First-principles data

KTlCl4 in I41/a, (001) surface, 7.5 Å film by PBEsol => calculated electronic band gap 2.7 eV